Simulation summary

- RuIr3O8 (#71), -2% isotropic strain within the (100) plane: PBEsol volume per atom 10 Å³ per atom